Simulation summary

gaseous Co(vtms)(CO)(NO), name: carbonyl(nitrosyl)(vinyltrimethylsilane)cobalt | ωB97X-D3(BJ) | Hirshfeld charge on Co: 0.09 e | Hirshfeld charge on the vinyltrimethylsilane ligand: 0.02 e | Hirshfeld charge on the CO ligand: 0.02 e | net Hirshfeld charge of the nitrosyl ligand: -0.14 e